DFT results

compound & space group & method & result \\
\hline
GdAt₂Cl & C2/m & r²SCAN+rVV10 & main component V_zz of the EFG tensor at Gd -4.21 ×10²¹ V/m²; EFG asymmetry (Gd) 0.88; Gd quadrupolar coupling magnitude 129 MHz; highest-frequency Gd NQR line 72.5 MHz; main component V_zz of the EFG tensor at At -32.7 ×10²¹ V/m²; EFG asymmetry (At) 0.19 \\
beta-PtO₂ & Pnnm & r2SCAN & main component V_zz of the EFG tensor at O -17.6 ×10²¹ V/m²; EFG asymmetry (O) 0.12; O quadrupolar coupling magnitude 10.9 MHz; highest-frequency O NQR line 3.27 MHz \\
CrSnS₂ & C2/m & r2SCAN & main component V_zz of the EFG tensor at Cr 0.77 ×10²¹ V/m²; EFG asymmetry (Cr) 0.52; Cr quadrupolar coupling magnitude 2.79 MHz; highest-frequency Cr NQR line 1.46 MHz; main component V_zz of the EFG tensor at Sn 4.23 ×10²¹ V/m²; EFG asymmetry (Sn) 0.36 \\
RbI₂Br & Pnma & r²SCAN+rVV10 & main component V_zz of the EFG tensor at Rb -0.74 ×10²¹ V/m²; EFG asymmetry (Rb) 0.31; Rb quadrupolar coupling magnitude 2.38 MHz; highest-frequency Rb NQR line 1.21 MHz; main component V_zz of the EFG tensor at Br 30.4 ×10²¹ V/m²; EFG asymmetry (Br) 0.04 \\
La₃Au₂In & P4/mmm & r2SCAN & main component V_zz of the EFG tensor at In -8.46 ×10²¹ V/m²; EFG asymmetry (In) 0.00; In quadrupolar coupling magnitude 158 MHz; highest-frequency In NQR line 26.3 MHz \\
Cu₃Si & Pm3̄n & r2SCAN & main component V_zz of the EFG tensor at Cu -4.58 ×10²¹ V/m²; EFG asymmetry (Cu) 0.00; Cu quadrupolar coupling magnitude 24.4 MHz; highest-frequency Cu NQR line 12.2 MHz; main component V_zz of the EFG tensor at Si 0.00 ×10²¹ V/m² \\
KTlPbS₂ & C2/m & r²SCAN+rVV10 & main component V_zz of the EFG tensor at K 2.24 ×10²¹ V/m²; EFG asymmetry (K) 0.89; K quadrupolar coupling magnitude 3.27 MHz; highest-frequency K NQR line 1.84 MHz; main component V_zz of the EFG tensor at Tl -43.2 ×10²¹ V/m²; EFG asymmetry (Tl) 1 \\
LaPt₄Al₆ & P6̄m2 & r2SCAN & main component V_zz of the EFG tensor at La -10.4 ×10²¹ V/m²; EFG asymmetry (La) 0.00; La quadrupolar coupling magnitude 52.0 MHz; highest-frequency La NQR line 11.1 MHz \\
CrFe₁₄Ge & Cmmm & r2SCAN & main component V_zz of the EFG tensor at Cr -1.27 ×10²¹ V/m²; EFG asymmetry (Cr) 0.22; Cr quadrupolar coupling magnitude 4.59 MHz; highest-frequency Cr NQR line 2.32 MHz; main component V_zz of the EFG tensor at Ge 1.25 ×10²¹ V/m²; EFG asymmetry (Ge) 0.46 \\
Ag₂TeS₃ & Cmc2₁ & r²SCAN+rVV10 & main component V_zz of the EFG tensor at Ag 7.10 ×10²¹ V/m²; EFG asymmetry (Ag) 0.42; main component V_zz of the EFG tensor at Te -37.9 ×10²¹ V/m²; EFG asymmetry (Te) 0.09 \\
NaLi₈NSe₃ & Pm3̄m & r2SCAN & main component V_zz of the EFG tensor at Se -3.60 ×10²¹ V/m²; EFG asymmetry (Se) 0.00 \\
KAgTeBr₆ & P312 & r²SCAN+rVV10 & main component V_zz of the EFG tensor at Te -0.075 ×10²¹ V/m²; EFG asymmetry (Te) 0.08; main component V_zz of the EFG tensor at Br 36.6 ×10²¹ V/m²; EFG asymmetry (Br) 0.33; Br quadrupolar coupling magnitude 273 MHz; highest-frequency Br NQR line 139 MHz \\